Pb2TiSiO6 (space group P4/mmm) by MACE-MPA-0 (machine-learned potential) (remark: without LO-TO splitting) -> highest optical phonon frequency at Γ 687 cm-1